DFT results

DFT-LDA run on ScRhNiZn (No. 216), neutral Sc-on-Zn antisite defect (ScZn), vs. pure elements, 32 atoms/cell (remark: doubtful: it includes the strain energy of another functional's geometry) finished: ΔEf = -0.6 eV
DFT (r2SCAN) run on Pd3Ag2Al (No. 12), neutral Ag monovacancy (VAg) (site 2 of 3), vs. pure elements, 36 atoms/cell finished: ΔEf = 0.4 eV
PET-MAD-S 1.6 (machine-learned potential) run on V6GeSb (No. 200), neutral Sb-on-Ge antisite defect (Sb_{Ge}), vs. pure elements, 32 atoms/cell finished: ΔEf = 0.4 eV
TM run on Ga5Al3N4P4 (No. 6), neutral P monovacancy (VP) (site 4 of 4), vs. pure elements, 32 atoms/cell (remark: doubtful: it includes the strain energy of another functional's geometry) finished: ΔEf = 1.7 eV